rebonded SB steps on clean Si(001)-(2×1), reaction C2H2(g) → C2H2* (addition to dangling bonds; one C atom bonds to each site) at two neighbouring rebonded atoms at a step's foot (bare Si and bare Si), 4.73 nm² surface cell by rev-vdW-DF2//r²SCAN+rVV10 (remark: not checked against measurements; a structure isn't fully relaxed; its electronic state is in doubt; the steps were kept buckled, though a level form with spins is lower in some methods) -> product energy referenced to the separated reactants -2.98 eV
surface reaction Si2H6* → SiH3SiH2* + H* on silicon-terminated CoSi2(111) precovered with 1.8 PF3/nm², surface cell area 1.12 nm² by optB88-vdW//rev-vdW-DF2 (remark: not checked against measurements; an adsorbed state may be short-lived) -> energy of reaction with all species adsorbed separately -0.59 eV
surface reaction SiCH3* + H* → CH4* + Si* on the W(110) surface by rev-vdW-DF2 (remark: not checked against measurements) -> energy of reaction with all species adsorbed separately 0.86 eV
otherwise clean germanium (001)-(2×1) surface, reaction CH2CH(CH3)2* → H* + CH2C(CH3)2(g) (β-hydride elimination; the group's β H atom goes to a surface Ge atom that is two bonds from its site) at the two atoms of one dimer (Ge-CH2CH(CH3)2 and Ge-H), 2.56 nm² surface cell by r²SCAN+rVV10 (remark: not checked against measurements) -> reaction energy to the separated products 1.79 eV, E_rxn, adsorbed final state, no desorption 0.77 eV, desorption energy E_des (gaseous product) 1.01 eV
elementary step SiCHCH2* → CH2CH* + Si* on the Al/Cu-terminated θ-CuAl2(101) surface by r²SCAN+rVV10//rev-vdW-DF2 (remark: not checked against measurements) -> energy of reaction with all species adsorbed separately -0.19 eV
the reaction Ir(MeCp)(chd)* → Ir(cyclo[C(CH2)CHCHCHCH])(chd)* + H* on Ir(100), chd: 1,3-cyclohexadiene by RPBE//rev-vdW-DF2 (remark: this method puts whole depositions too far uphill; an adsorbate's ring lies on the surface, and has nearly left its metal) -> energy of reaction with all species adsorbed separately -0.93 eV
O3(ads) → O2(ads) + O(ads) on Rh(211) at a CH2CHCH2 precoverage of 2.8 nm⁻², surface cell area 1.07 nm² by optB88-vdW//rev-vdW-DF2 (remark: not checked against measurements; an adsorbed state may be short-lived; it may split as it lands; the layer rearranges into a higher form than its reference, and a lower one may exist) -> energy of reaction with all species adsorbed separately -2.53 eV
α-cristobalite SiO2(101) with 4.9 single silanols per nm², reaction O-SiH3* + O → O-SiH2* + OH (hydrogen abstraction by a radical; following O-H* + SiH3(NiPr2) → O-SiH3* + HNiPr2; the grafted Si is bonded to one O of the surface), 1.63 nm² cell by HSE06-D3(BJ)//r²SCAN+rVV10 (remark: not checked against measurements) -> energy of reaction ΔEr (reactants and products both separated) -0.54 eV